Calculated properties

With r2SCAN ΔSCF on r2SCAN+rVV10 geometries, we obtain for a surface Ru atom (bonded to 9 Ru, and to N of the adsorbate; 0.4 Å above the adsorbate-free surface's top heavy atom) beside reacted NF3 (split into N (on Ru) and 3 × F (on Ru)) on bare Ru(0001) (coverage 0.99 per nm²) (remark: its lab check passed, but had no case like this; other products may be lower) a Ru 3d5/2 core-electron binding energy (CEBE) from E_F on a scale anchored to one measured line of 281.04 eV, a Ru 3d5/2 binding energy shift relative to the substrate peak of 1.04 eV, an initial-state Ru 3d5/2 chemical shift referenced to the substrate signal of 0.69 eV and a ΔBE_final(Ru 3d5/2) vs. substrate peak of 0.35 eV.